DFT results

When Cc Cu₂SiS₃(010) with an Im3̄m Ta(110) overlayer is calculated with r2SCAN+rVV10 (remark: this method failed a lab check: work of separation), the work of separation is 3.07 J/m2.
When Pbcn Mo₂C(010) with a P6̄m2 WC(112̄0) overlayer is calculated with r2SCAN+rVV10, the work of separation is 5.51 J/m2, the shortest film–substrate distance is 2.02 Å and the contact potential difference (CPD) is 0.441 eV.
When P6₃/mmc MoSe₂(0001) with a C2/m Gd₃BiO₃(001) overlayer, fit 2 is calculated with r2SCAN+rVV10, the work of separation is 0.672 J/m2, the shortest film–substrate distance is 3.02 Å and the interfacial dipole is -1.73 eV.
We ran r2SCAN+rVV10 on Fm-3m SrF2(111) on P-3m1 CaZn2P2(0001) and found that its work of separation is 0.841 J/m2, its shortest film–substrate distance is 2.15 Å and its interfacial dipole is -1.30 eV.
We ran r2SCAN+rVV10 on Fm3̄m TiC(100) with a P6₂22 NbSi₂(101̄0) overlayer and found that its work of separation is 2.62 J/m2, its shortest film–substrate distance is 1.85 Å and its contact potential difference (CPD) is -1.01 eV.
When P4₂/mnm NiF₂(100) with a Fm3̄m NdSe(100) overlayer is calculated with r2SCAN+rVV10 (remark: this method failed a lab check: work of separation), the work of separation is 1.20 J/m2.
We ran r2SCAN+rVV10 on Fm3̄m Li₂Te(111) with a P6₃/mmc Zn(0001) overlayer (remark: this method failed a lab check: work of separation) and found that its work of separation is 0.459 J/m2.
When Fm3̄m HfO₂(110) with a Cmc2₁ Si₂N₂O(110) overlayer, fit 2 is calculated with r2SCAN+rVV10, the work of separation is 2.69 J/m2, the shortest film–substrate distance is 1.61 Å and the interfacial dipole is 1.87 eV.